DFT results

Calculations on C2H4 adsorbed on Rh(111) precovered with 4.0 CH per nm² (1.01 nm² cell) with rev-vdW-DF2 yield a nearest surface Rh distance from adsorbate C of 2.16 Å, a max. C-H bond length (adsorbate) of 1.10 Å and an intra-adsorbate C–C bond length of 1.41 Å.